{"compound": "Sr₂OS", "space_group": "R3̄m", "method": "PBEsol+D3(BJ)", "remark": "doubtful: it includes the strain energy of another functional's geometry", "formation energy [eV per atom]": -2.5}
{"compound": "Cd4Zn2Se2Te3S", "space_group": "P1", "method": "r2SCAN meta-GGA", "formation energy [eV per atom]": -0.7}
{"compound": "ZrIrRhNi", "space_group": "Pmmm", "method": "mBEEF", "formation energy [eV per atom]": -0.7}
{"compound": "TaTi2Ru", "space_group": "P4/mmm", "method": "rev-vdW-DF2", "formation energy [eV per atom]": -0.4}